Tl₂RuBrCl₅ (Fmm2, no. 42) by r2SCAN+rVV10 shifted to the HSE06 gap => RI (long-wavelength limit) 2.30, clamped-ion dielectric permittivity ε(∞) 5.27, real part of the complex refractive index at 589 nm 2.62, birefringence Δn at long wavelengths 0.129, birefringence Δn at 589 nm 0.449, E_onset (direct absorption, α = 1/μm) 1.52 eV
plutonia (PuO₂) (Fm3̄m, no. 225) by r2SCAN shifted to the HSE06 gap => RI (long-wavelength limit) 2.32, clamped-ion dielectric permittivity ε(∞) 5.38, real part of the complex refractive index at 589 nm 2.42, Abbe's number 15, E_onset (direct absorption, α = 1/μm) 3.35 eV, calculated absorption edge offset above Eg 0.34 eV; vs expt.: refractive index = 2.402 (at 589 nm)